{"compound": "trigonal Rb2PuCl6", "space_group": "P-3m1", "system": "(10-10) surface, 6.3 Å thin film", "method": "PBEsol", "highest spin magnetic moment among all atomic sites [Bohr magnetons]": 3.939}